DFT results

| Compound | Symmetry | Case | Method | Remark | Core-level Bi 4f binding-energy shift (relative to Bi on Si's site at charge +1) [eV] |
|---|---|---|---|---|---|
| diamond cubic Si | Fd-3m | Bi on Si's site next to Te on Si's site, charge +1, atom: Bi with 3 Si at 2.63 Å and 1 Te at 3.23 Å, part of the defect | PBEsol ΔSCF on r2SCAN geometries | such values missed their lab check, which had only other elements; one k-point can split like atoms by about 0.3 eV; the frozen core may make Bi's shifts too large | -0.65 |